TlF (Fm-3m): theory against experiment

Formation energy
- calculated, r2SCAN: -1.821 eV/atom
- calculated, HSEsol: -1.628 eV/atom
- calculated, r2SCAN+rVV10: -1.825 eV/atom
- calculated, PBE: -1.693 eV/atom
- calculated, optB86b-vdW: -1.752 eV/atom
- calculated, rev-vdW-DF2: -1.749 eV/atom
- measured: -326 kJ/mol, or -1.69 eV/atom (formation enthalpy, NaCl type)